According to r2SCAN+SOC, a zinc atom occupying a gold lattice site (ZnAu) (next to 6 Au and 6 Cu) in Cu₂Au₇ (P-31m) (1 out of 21) has a density of states within about 0.4 eV of the Fermi energy of 0.291 states/eV per atom. At the TM level, a neutral niobium-on-tungsten antisite (Nb_{W}) (next to 4 V and 4 W) in W₂VNb (F-43m) (32-atom supercell) shows a density of states within about 0.4 eV of the Fermi energy of 0.929 states/eV per atom. At the PBEsol level, Ga₂Zn₂AuMg₁₁ (P1) (closely spaced dopants) shows a density of states within about 0.4 eV of the Fermi energy of 0.373 states/eV per atom. At the r2SCAN+SOC level, a neutral titanium monovacancy (VTi) (site 1 of 2) in Ti₄HfC₅ (C2/m) (30-atom supercell) shows a density of states within about 0.4 eV of the Fermi energy of 0.260 states/eV per atom. According to SG4, MgLa2Zn4In3 (C222) has a density of states within about 0.4 eV of the Fermi energy of 0.403 states/eV per atom. At the PBEsol level, Cd substituting for In (site 4 of 4) in In4Ga2N3As3 (P3m1) (1 in 16) shows a density of states within about 0.4 eV of the Fermi energy of 0.159 states/eV per atom. At the r2SCAN level, Ti2SiGe (Pmmm) shows a density of states within about 0.4 eV of the Fermi energy of 0.565 states/eV per atom. At the PBEsol level, Pd₉VNb₂ (P4/mmm) shows a density of states within about 0.4 eV of the Fermi energy of 0.948 states/eV per atom, a spin polarization around the Fermi energy of 48.01 % and a maximum local spin moment of 2.126 μB. At the SG4 level, a phosphorus atom occupying a carbon lattice site (PC) (site 1 of 3) in ZrHfCN (P3m1) (8.33% P doping) shows a density of states within about 0.4 eV of the Fermi energy of 0.259 states/eV per atom. At the HSE06 level, Mg substituting for Nb in Nb2GaC MAX phase (P63/mmc) (1 in 16) shows a density of states within about 0.4 eV of the Fermi energy of 0.298 states/eV per atom. At the r2SCAN level, a copper atom occupying a palladium lattice site (CuPd) in orthorhombic PdTi martensite (1 out of 16) shows a density of states within about 0.4 eV of the Fermi energy of 1.066 states/eV per atom. According to HISS, Al₃V₂ (C2/m) has a density of states within about 0.4 eV of the Fermi energy of 0.239 states/eV per atom. According to r2SCAN+D3(BJ), In substituting for Bi in Pt2BiSe3 (R-3m) (1 in 4) has a density of states within about 0.4 eV of the Fermi energy of 0.373 states/eV per atom. At the PBEsol level, a niobium atom occupying a tantalum lattice site (NbTa) in AlPt₉Ta₂ (P4/mmm) (1 out of 4) shows a density of states within about 0.4 eV of the Fermi energy of 0.656 states/eV per atom. According to HSE06, neutral hydrogen at an interstitial site (Hᵢ) in CrV₂Ti (P4/mmm) (32-atom supercell) has a density of states within about 0.4 eV of the Fermi energy of 0.945 states/eV per atom. At the PBEsol level, W₅MoSi₂ (P-4m2) shows a density of states within about 0.4 eV of the Fermi energy of 0.441 states/eV per atom, a G_VRH of 147.7 GPa, a modulus of elasticity (Hill average) of 379.2 GPa, a frequency of the highest optical mode at Γ in the computed cell of 334.0 1/cm, a mixing energy relative to Mo₃Si and W₃Si in the Pm-3n structure of -1.854 meV per atom and a ν (Hill average) of 0.283. According to PBEsol, a neutral tungsten monovacancy (VW) in MoWTaP₃ (R3) (24-atom supercell) has a density of states within about 0.4 eV of the Fermi energy of 0.349 states/eV per atom. According to v2-sregTM, a neutral C vacancy in Sc2CS (R-3m) (28-atom cell) has a density of states within about 0.4 eV of the Fermi energy of 0.219 states/eV per atom. According to PBEsol, a gallium atom occupying a silicon lattice site (GaSi) (site 3 of 5) in Ge₂Si₅C (P3m1) (5% Ga doping) has a density of states within about 0.4 eV of the Fermi energy of 0.119 states/eV per atom. According to PBEsol, neutral boron at an interstitial site (Bᵢ) in Co₃CuY₂Ge₄ (P-4m2) (30-atom supercell) has a density of states within about 0.4 eV of the Fermi energy of 0.675 states/eV per atom, a spin polarization around the Fermi energy of -4.69 % and a maximum local spin moment of 0.469 μB. At the r2SCAN level, Cu₄CaP₂ (P4₂/mnm) shows a density of states within about 0.4 eV of the Fermi energy of 0.180 states/eV per atom. According to r2SCAN+D3(BJ), a neutral sulfur monovacancy (VS) (6-fold site) in Zr₅P₂S₄ (R-3m) (33-atom supercell) has a density of states within about 0.4 eV of the Fermi energy of 0.435 states/eV per atom. At the HISS level, a neutral magnesium-on-palladium antisite (MgPd) (site 2 of 4) in Pd₉Zr₂Mg (P4/mmm) (24-atom supercell) shows a density of states within about 0.4 eV of the Fermi energy of 0.149 states/eV per atom. At the r2SCAN+rVV10 level, a neutral titanium monovacancy (VTi) (site 2 of 3) in Ti₅ZrC₆ (P-3m1) (48-atom supercell) (remark: doubtful: the cell's symmetry or starting geometry may have kept it from a lower structure) shows a density of states within about 0.4 eV of the Fermi energy of 0.226 states/eV per atom.